DFT results

HSE06 predicts that Na2AgF4 (P21/c) has a calculated E_gap of 3.0 eV. r2SCAN+rVV10 gives CaIrF₆ (R3̄) a density of 5.11 g/cc, a formation energy with respect to competing phases of -49 meV per atom and a cohesive energy of 4.54 eV atom⁻¹. r2SCAN+U predicts that SrV₄O₁₀ (P1̄) has an E_f of -2.6 eV atom⁻¹. HSE06 predicts that RbK(OH)₂ (P2₁) has a calculated E_gap of 5.5 eV.